Ga2B2P3Sb (space group P3m1) was studied in PBEsol, where its computed bandgap energy equals 0.00 eV.
Within EV93, Ag8InSbBi2 (space group P-4m2) (2/2 SL) is found to have a computed bandgap energy of 0.00 eV.
Within HSE06, LiCu3 (space group I4/mmm) is found to have a computed bandgap energy of 0.00 eV.
Within OFR2, the Pd-Al compound Pd3Al (space group Pm-3m) is found to have a computed bandgap energy of 0.00 eV.
Within PBEsol, ordered AgAl0.5Ga0.5O2 (space group R-3m) (2/2 SL) is found to have a computed bandgap energy of 0.95 eV.
the Cu-Pt-Al compound CuPtAl3 (space group P2/m) (1/1 SL) was studied in HSE06, where its computed bandgap energy equals 0.00 eV.
Within HSE06, the Fe-Co-Ni-W compound Fe2CoNi4W (space group P4/mmm) (1/1 SL) is found to have a computed bandgap energy of 0.00 eV.
ordered Ba0.5Sr0.5Mg3Ag2 (space group Pmmm) (1/1 SL) was studied in v2-sregTM, where its computed bandgap energy equals 0.00 eV.
Within HSEsol, GeS2 (space group I-42d) is found to have a computed bandgap energy of 3.62 eV. Measurements on GeS2 (amorphous) find an optical gap of 3.2 eV (298 K, approximate).
CaMgSbH (space group P-6m2) was studied in HSE06, where its computed bandgap energy equals 1.57 eV.
Within HSE06, PdRu (space group P-6m2) (1 + 1 superlattice) is found to have a computed bandgap energy of 0.00 eV.
Within LAK, Hf4GaSn (space group P4/mcc) (1 + 1 superlattice) is found to have a computed bandgap energy of 0.00 eV.
the Ta-Mo-Rh compound TaMoRh2 (space group P4/mmm) (1/1 SL) was studied in HSE06, where its computed bandgap energy equals 0.00 eV.
Within HSE06, ordered In0.5Ga0.5P0.5As0.25Sb0.25 (space group P-4) (2/2 SL) is found to have a computed bandgap energy of 1.11 eV.
the Ta-Nb-Ni compound TaNbNi3 (space group P4mm) (1/1 SL) was studied in MGGAC, where its computed bandgap energy equals 0.00 eV.
Within r2SCAN, CdSSe2 (space group C2/m) is found to have a computed bandgap energy of 0.00 eV.